Computed values

r²SCAN run on La2AlGe2 (lanthanum aluminum germanide) (space group C2/c, monoclinic) finished: formation energy = -0.80 eV/atom